At the r2SCAN shifted to the HSE06 gap level, triclinic Hf₂ON₂ (#1) shows an energy at which direct absorption first reaches 1 per micrometre of 3.77 eV, a calculated optical absorption onset relative to Eg of 0.56 eV, an energy at which direct absorption first reaches 10 per micrometre of 4.24 eV, a direct optical absorption coefficient α at λ = 589 nm of 0.00 per μm and a maximum theoretical PV efficiency for a 0.5-micrometer-thick absorber (direct absorption only) of 0.6 %.